Ba4SrCaO6 in #12 was studied in SCAN+rVV10, where its formation energy equals -2.9 eV per atom.
Within DFT-LDA, the copper indium telluride (100) surface in #31 (8.8 Å film) (remark: doubtful: it includes the strain energy of another functional's geometry) is found to have a surface energy of 0.4 J m-2.